Calculated properties

Compound, Symmetry, Case, Method, Remark, Substitution energy [eV]
Hf3NiSi3, C2/m, "Zn substituting for Ni, 1 in 6", HSE06, doubtful: it includes the strain energy of another functional's geometry, 1.65